RuPtRh2Ni2 (C2/m) by SevenNet-0 (machine-learned potential) → cell volume per atom 13 Å³/atom
TiSiN2O (Cc) by SevenNet-l3i5 (machine-learned potential) → cell volume per atom 14 Å³/atom